Simulation summary

With hybrid DFT (HSE06), we obtain for Ni on Zn's site in amorphous InGaZnO4 (mean over sites) (remark: this method failed its lab check; a learned potential made the glass) a (1+/0) CTL above the VBM of 0.98 eV and a (1+/0) CTL below the CBM of 1.71 eV.

With DD-RSH-CAM, we obtain for H at an interstitial site (Hᵢ) in Ba₄Bi₂O [I4mm] a (1+/1-) CTL above the VBM of 0.66 eV and a (1+/1-) CTL below the CBM of 0.45 eV.

Calculations on O vacancy in La2MgNiO6 [R-3] with hybrid DFT (HSE06) (remark: further charges may be stable) yield a (1+/0) CTL above the VBM of 1.55 eV and a (1+/0) CTL below the CBM of 1.13 eV.

With DD-RSH-CAM, we obtain for H at an interstitial site (Hᵢ) in SrSn₃S₄ [Pm] a (1+/1-) CTL above the VBM of 0.55 eV and a (1+/1-) CTL below the CBM of 0.48 eV.

Calculations on Ta-site W (WTa) in AgTaS₃ [Cmcm] with hybrid DFT (HSE06) (remark: further charges may be stable) yield a (1+/0) CTL above the VBM of 0.13 eV and a (1+/0) CTL below the CBM of 0.26 eV.

With r2SCAN with HSE06 band edges, we obtain for antisite Ta on the Mg sublattice (TaMg) in MgTa₂O₆ [Pbcn] (remark: further charges may be stable) a (1+/2-) CTL above the VBM of 5.13 eV and a (1+/2-) CTL below the CBM of 0.63 eV.

Calculations on Se vacancy in Bi2Se2S [R3m] (site 3a at 0 0 0.39) with DD-RSH-CAM (remark: further charges may be stable) yield a (2+/0) CTL above the VBM of 0.90 eV and a (2+/0) CTL below the CBM of 0.13 eV.

With hybrid DFT (HSE06), we obtain for S on As's site in B6As [R-3m] a (1+/0) CTL above the VBM of 1.96 eV, a (1+/0) CTL below the CBM of 1.44 eV, a (0/1-) CTL above the VBM of 3.03 eV and a (0/1-) CTL below the CBM of 0.37 eV.

With hybrid DFT (HSE06), we obtain for H at an interstitial site (Hᵢ) in BiCuOSe [P4/nmm] (remark: further charges may be stable) a (1+/1-) CTL above the VBM of 1.07 eV and a (1+/1-) CTL below the CBM of 0.06 eV.

Calculations on substitutional Ge complexed with substitutional As (GeC–AsC) in C [Fd3̄m] with DFT (r2SCAN) yield a (1+/0) CTL above the VBM of 4.12 eV.

Calculations on a Na monovacancy (VNa) in Na₂MgSi₅O₁₂ clinopyroxene (Wyckoff position 2e at (0, 0.05, 0.25)) with DD-RSH-CAM (remark: further charges may be stable) yield a (1+/0) CTL above the VBM of 2.10 eV and a (1+/0) CTL below the CBM of 7.34 eV.

Calculations on Zr-site Nb (NbZr) in Mg₆ZrO₈ [Fm3̄m] with r2SCAN with HSE06 band edges (remark: The perfect crystal gains by a distortion that a defect or a carrier set off in another calculation, so it is probably unstable at 0 K, and these numbers are for the undistorted form) yield a (1+/0) CTL above the VBM of 4.50 eV, a (1+/0) CTL below the CBM of 1.71 eV, a (0/1-) CTL above the VBM of 5.54 eV and a (0/1-) CTL below the CBM of 0.67 eV.

With r2SCAN with HSE06 band edges, we obtain for Nb on Hf's site in Ba3Hf2O7 [I4/mmm] (remark: further charges may be stable) a (1+/0) CTL above the VBM of 4.08 eV, a (1+/0) CTL below the CBM of 1.11 eV, a (0/1-) CTL below the CBM of 0.53 eV and a (1-/2-) CTL below the CBM of 0.28 eV.

With hybrid DFT (HSE06), we obtain for As-site O (OAs) in Be₂SnGeAs₄ [I4̄] a (1+/0) CTL above the VBM of 0.16 eV, a (1+/0) CTL below the CBM of 1.15 eV, a (0/1-) CTL above the VBM of 0.39 eV, a (0/1-) CTL below the CBM of 0.92 eV, a (1-/2-) CTL above the VBM of 1.10 eV and a (1-/2-) CTL below the CBM of 0.20 eV.

With r2SCAN+rVV10 with HSE06 band edges, we obtain for interstitial Cu in black P [Cmce] (remark: further charges may be stable) a (1+/0) CTL above the VBM of 0.38 eV and a (1+/0) CTL below the CBM of 0.02 eV.

With DD-RSH-CAM, we obtain for Cu-site Cr (CrCu) in Cu₂CdSiSe₄ [Pmn2₁] a (1+/0) CTL above the VBM of 1.42 eV and a (1+/0) CTL below the CBM of 0.71 eV.

With hybrid DFT (HSE06), we obtain for a P monovacancy (VP) in RhPSe [P2₁3] a (1+/0) CTL above the VBM of 0.78 eV and a (1+/0) CTL below the CBM of 1.07 eV.

Calculations on Sn-site Mn (MnSn) in a-SnO₂ (site-averaged) with DFT (r2SCAN) (remark: the same calculation in HSE06 failed its lab check; a learned potential made the glass) yield a (0/1-) CTL above the VBM of 1.71 eV.

Calculations on Ta-site W (WTa) in SrLaMgTaO₆ [Pc] with r2SCAN with HSE06 band edges yield a (1+/0) CTL above the VBM of 4.16 eV, a (1+/0) CTL below the CBM of 1.64 eV, a (0/1-) CTL above the VBM of 4.64 eV, a (0/1-) CTL below the CBM of 1.16 eV, a (1-/2-) CTL above the VBM of 5.07 eV and a (1-/2-) CTL below the CBM of 0.73 eV.

Calculations on Sr-site Pm (PmSr) in Sr₃Mg₂Cu₂As₄ [P3̄m1] (on the 1a site, fractional coordinates 0, 0, 0) with hybrid DFT (HSE06) (remark: 4f levels left out) yield a (1+/0) CTL above the VBM of 0.65 eV, a (1+/0) CTL below the CBM of 0.34 eV, a (0/1-) CTL above the VBM of 0.95 eV and a (0/1-) CTL below the CBM of 0.05 eV.

With hybrid DFT (HSE06), we obtain for P vacancy in ZnIn2SnP4 [I-42m] a (1+/0) CTL above the VBM of 0.83 eV, a (1+/0) CTL below the CBM of 0.63 eV, a (0/1-) CTL above the VBM of 0.87 eV and a (0/1-) CTL below the CBM of 0.59 eV.

Calculations on Cl-site Se (SeCl) in ScOCl [Pmmn] with r2SCAN+rVV10 with HSE06 band edges (remark: further charges may be stable) yield a (3+/1+) CTL above the VBM of 1.04 eV and a (3+/1+) CTL below the CBM of 4.96 eV.

Calculations on interstitial B in rutile TiO2 [P42/mnm] with hybrid DFT (HSE06) yield a (3+/2+) CTL above the VBM of 3.24 eV and a (3+/2+) CTL below the CBM of 0.16 eV.

Calculations on an As monovacancy (VAs) in tilasite (CaMg(AsO₄)F) with hybrid DFT (HSE06) yield a (3+/2+) CTL above the VBM of 0.76 eV and a (3+/2+) CTL below the CBM of 5.55 eV.

Calculations on substitutional Al (AlSi) in open-framework Si (Si24) [Cmcm] (Wyckoff position 8f (0, 0.43, 0.16)) with r2SCAN with HSE06 band edges yield a (0/1-) CTL above the VBM of 0.03 eV. When Si (Fd-3m) is measured, the defect level above the valence band is 67 meV, or 0.067 eV (single crystal, for Al, shallow acceptor).

With r2SCAN with HSE06 band edges, we obtain for O vacancy in Ba2ZnSi2O7 [C2/c] (site 8f at 0.2 0.16 0.76) (remark: further charges may be stable) a (2+/0) CTL above the VBM of 2.70 eV and a (2+/0) CTL below the CBM of 3.22 eV.

Calculations on antisite Nb on the Li sublattice (NbLi) in LiNb₃O₈ [Cmcm] with hybrid DFT (HSE06) yield a (3+/2+) CTL above the VBM of 3.10 eV and a (3+/2+) CTL below the CBM of 1.05 eV.

Calculations on Se-site Br (BrSe) in GeAsSe [C2/m] with DD-RSH-CAM yield a (1+/0) CTL above the VBM of 0.82 eV, a (1+/0) CTL below the CBM of 0.33 eV, a (0/1-) CTL above the VBM of 0.87 eV and a (0/1-) CTL below the CBM of 0.28 eV.

Calculations on antisite Al on the Cu sublattice (AlCu) in CuCdAlTe₃ [Cm] with hybrid DFT (HSE06) yield a (2+/0) CTL above the VBM of 1.11 eV and a (2+/0) CTL below the CBM of 0.40 eV.

With hybrid DFT (HSE06), we obtain for a P monovacancy (VP) in Ag₃Sn₂Si₃P₆ [I4̄3m] a (0/1-) CTL above the VBM of 0.02 eV and a (0/1-) CTL below the CBM of 0.49 eV.

Calculations on an In monovacancy (VIn) in luzonite-type In₃GaAs₄ [P4̄3m] with hybrid DFT (HSE06) yield a (3+/1+) CTL above the VBM of 0.07 eV, a (3+/1+) CTL below the CBM of 0.51 eV, a (1+/0) CTL above the VBM of 0.58 eV and a (1+/0) CTL below the CBM of 0.00 eV.

With r2SCAN with HSE06 band edges, we obtain for an Al monovacancy (VAl) in GaAl₂P₃ [Cc] (on the 4a site, fractional coordinates 0.5, 0.08, 0.5) (remark: further charges may be stable) a (3+/1+) CTL above the VBM of 0.49 eV, a (3+/1+) CTL below the CBM of 1.80 eV, a (1+/1-) CTL above the VBM of 1.11 eV, a (1+/1-) CTL below the CBM of 1.18 eV, a (1-/2-) CTL above the VBM of 1.38 eV and a (1-/2-) CTL below the CBM of 0.91 eV.